Computed values

amorphous SiN1.333, substitutional Pd on the Si site, site average / HSE (remark: this method failed its lab check in oxides; a learned potential made the glass) / (0/2-) thermodynamic transition level above the valence band edge 1.56 eV / (0/2-) thermodynamic transition level below the conduction band edge 2.65 eV / (-/3-) thermodynamic transition level above the valence band edge 2.53 eV / (-/3-) thermodynamic transition level below the conduction band edge 1.68 eV